First-principles data

According to PET-OMAD-S (machine-learned potential), In2Al2PSb3 (R3m) has a frequency of the lowest Γ-point optical mode (negative values denote imaginary frequencies) of 28.86 cm-1. According to PBE, the aluminum gallium oxide Al₃GaO₆ (Cm, #8) (remark: without LO-TO splitting) has a maximum zone-center phonon frequency (no LO-TO splitting) of 781 cm-1.